{"formula": "α-cristobalite SiO2(101) surface with 4.9 single silanol groups per nm²", "case": "surface O atom (bonded to Si, and to Ta of the adsorbate; level with the adsorbate-free surface's top heavy atom) beside the adsorbed product of the step O-Ta(NMe2)4* + H → O-Ta(NMe2)3* + HNMe2 (earlier: Ta(NMe2)5 binds at O-H and loses NMe2 as HNMe2), coverage 0.61 per nm²", "xc": "PBEsol ΔSCF on r2SCAN+rVV10 geometries", "remark": "its lab check passed, but had no case like this; the product may have lower forms", "O 1s BE (vs. E_vac of the adsorbate-free surface, one-point calibration to experiment) [eV]": 536.74, "O 1s binding energy shift relative to the substrate peak [eV]": -1.20}
{"formula": "the reaction N2H4* → NH2NH* + H* on Ru(0001) precovered with 11.8 F per nm²", "case": "1.02 nm² cell", "xc": "RPBE//rev-vdW-DF2", "remark": "the barrier may be too high, as the path starts above the reactants' lowest state", "activation energy (E_a) relative to the adsorbed reactant state [eV]": 2.36, "reverse reaction barrier with respect to separately adsorbed products [eV]": 1.19, "difference in gas-referenced transition-state energy between the covered and clean surfaces (covered − clean) [eV]": 0.43}
{"formula": "InP", "sg": "F-43m", "case": "Cu substituting for In at the P core of the full 60° dislocation, Burgers vector 1/2⟨110⟩, line along ⟨110⟩, glide plane (111), core structure: glide set, with a 5/7 ring and a single period, one defect per 16.7 Å of line", "xc": "r2SCAN", "nearest-neighbor distance of Cu at the dislocation core, charge state +2 [Å]": 2.27, "Loewdin partial charge of the copper atom at the dislocation core, for overall defect charge +2 [e]": 0.68, "distance r from the core center, most stable site, charge state +2 [Å]": 1.3, "Voronoi excess volume, before segregation, of its most favourable core site at charge +2 [%]": -2.5}
{"formula": "rutile SnO2", "sg": "P42/mnm", "case": "S on O's site, net spin 0 μB at charge +6 and 1 μB at charge +5, in a metastable form at charge +5", "xc": "DD-r2SCAN", "remark": "it has rearranged away from the named sites; one charge is never the lowest (negative U); the same atoms are lower as another defect; an unsure charge correction", "(+6/+5) transition level above the valence band [eV]": 2.28, "(+6/+5) transition level below the conduction band [eV]": 1.71}
{"formula": "Mo(110) with O occupying threefold hollows at half-monolayer coverage, (2×1)", "case": "band of the antisymmetric N-H stretch of NH2 bonded to Mo and N (one mode per cell) at the reacting site after the step N2H4 → NHNH2* + H* (N2H4 dissociates at a bond to H), 1.1 nm² cell", "xc": "rev-vdW-DF2", "remark": "such values missed their lab check in r2SCAN+rVV10; the product may have lower forms", "harmonic vibrational wavenumber ν̃ [cm⁻¹]": 3328}
{"formula": "a-Mo54N36O10", "case": "melt-quenched", "xc": "PBEsol", "remark": "not fully relaxed; a learned potential made the glass", "shortest O–O nearest-neighbor distance [Å]": 2.41, "shortest d(O–N) [Å]": 2.40, "shortest d(O–Mo) [Å]": 1.92, "shortest N–N nearest-neighbor distance [Å]": 2.47, "shortest d(N–Mo) [Å]": 1.84, "shortest Mo–Mo nearest-neighbor distance [Å]": 2.39}
{"formula": "wurtzite GaN", "sg": "P63mc", "case": "F on the N site complexed with Fe on the Ga site (FN–FeGa), charge +1, spin 2, about Cs symmetry, nucleus: Ga with 4 N at 1.94 to 1.96 Å, 2.88 Å from the atom with the most spin, mean of 2 alike", "xc": "PBEsol on HSE06 geometries", "C_Q(⁶⁹Ga) [MHz]": 2.74, "∫(ρ↑ − ρ↓) dV over the atom's Voronoi cell [electrons]": 0.004}
{"formula": "Nb_Al in RhAl(110) (Al/Rh-terminated, site depth 4.3 Å)", "xc": "rev-vdW-DF2", "Δz of Nb from the topmost clean-surface atoms (positive outward) [Å]": -4.25, "distance of Nb from the ideal lattice position [Å]": 0.06, "nearest Nb–Rh separation [Å]": 2.57, "nearest Nb–Al separation [Å]": 3.02, "Bader net atomic charge Q(Nb) [e]": 1.34, "max. host atom displacement [Å]": 0.12}
{"formula": "amorphous Ga-Zn oxide (Ga:Zn = 1:5)", "case": "Zn atom (bonded to 4 O; 2.57 Å from the defect) at interstitial H (charge +1; as a hydroxyl; nearest metals Zn at 2.3 Å, Zn at 2.3 Å, Zn at 2.4 Å, Zn at 2.6 Å and Zn at 2.9 Å)", "xc": "LAK on r2SCAN geometries", "remark": "such values missed their lab check; a learned potential made the glass", "electric quadrupole interaction constant C_Q(⁶⁷Zn) [MHz]": 13.2}
{"formula": "the reaction Ti(C6H6)* → Ti* + C6H6* on Si/Ti-terminated C54-TiSi2(131) (axes a < b < c)", "xc": "RPBE//rev-vdW-DF2", "remark": "this method puts whole depositions too far uphill", "ΔE of reaction with adsorbates at infinite separation [eV]": 1.17}
{"formula": "Ta2O5 (amorphous, 4.7 surface OH per nm²)", "case": "N atom (in C12H29N3Ta; bonded to C and Ta) of the adsorbed product of the step O-H* + Ta(NtBu)(NEt2)3 → O-Ta(NtBu)(NEt2)2* + HNEt2, coverage 0.79 per nm²", "xc": "PBEsol ΔSCF on r2SCAN+rVV10 geometries", "remark": "not checked against measurements; one small patch, and a learned potential made the glass; the surface is metastable, as it has a lower form; the product may have lower forms", "core-level N 1s binding-energy shift (relative to N bonded to C and Ta in gaseous Ta(NtBu)(NEt2)3) [eV]": -1.12}
{"formula": "GaSe-type In2SSe homobilayer with S-terminated inner faces, Se-terminated outer faces and In pairs mid-layer, sliding from the AbbA BccB to the AbbA CaaC stacking", "case": "sites lettered from the bottom, anions in capitals", "xc": "r2SCAN+rVV10", "remark": "not checked against measurements", "a (fixed at the monolayer value) [Å]": 3.930, "magnitude of the electrostatic potential step across a lone GaSe-type In2SSe layer on this lattice [V]": 0.173, "shift in the vacuum electrostatic potential step, Δ(V_above − V_below) [mV]": -68.5, "switchable 2D polarization (half the absolute change in out-of-plane dipole moment per unit area) [pC/m]": 0.303, "binding energy per area between adjacent layers [meV/Å^2]": 15.23, "potential energy barrier for sliding one layer over the other [meV per unit cell]": 22.61}
{"formula": "isolated Cu atom on a single WS2 layer", "xc": "PBEsol", "remark": "the same calculation in r2SCAN+rVV10 missed its lab check on metal adatoms", "E_ads (vs. isolated atom, negative = bound) [eV]": -1.517}
{"formula": "aqueous conversion of [V(C6H5O7)(H2O)3] (octahedral, triplet, ligand bound by 1 alcohol O and 2 carboxyl O, protonated at carboxyl O) to [V(C6H5O7)(H2O)4] (capped trigonal prismatic, triplet, ligand bound by 1 alcohol O and 2 carboxyl O, protonated at carboxyl O)", "case": "balanced by liquid water; ligand, in any protonation state: citrate", "xc": "LC-ωPBE-D3(BJ)/SMD//B3LYP-D4 with no outer waters", "remark": "not checked against measurements", "ΔG⦵ at 25 °C [kJ/mol]": 39.5}
{"formula": "rutile (TiO2)", "case": "F on the O site complexed with F on the O site (FO–FO), charge +1, spin 1/2, about C1 symmetry, nucleus: F with 3 Ti at 2.12 to 2.14 Å, part of the defect, 6.78 Å from the atom with the most spin", "xc": "DD-PBE0 on HSE06 geometries", "remark": "this charge is never the stable one", "¹⁹F isotropic hfc constant [MHz]": -0.06, "anisotropic ¹⁹F hyperfine constant b (A∥ = a + 2b) [MHz]": 0.21, "∫(ρ↑ − ρ↓) dV over the atom's Voronoi cell [electrons]": 0.000}
{"formula": "Si(100)-(2×1), with one Br on each dimer atom", "case": "etch step (*Si)2(*SiBr)SiBr + H(g) → (*Si)(*SiBr)SiHBr + *Si• (H• breaking the Si-Si back bond), 1.18 nm² cell", "xc": "RPBE//r2SCAN+rVV10", "remark": "not checked against measurements", "adsorption energy of the reactant in the initial state, negative when bound [eV]": 0.09, "ΔE from the separated reactants to the product [eV]": -0.49}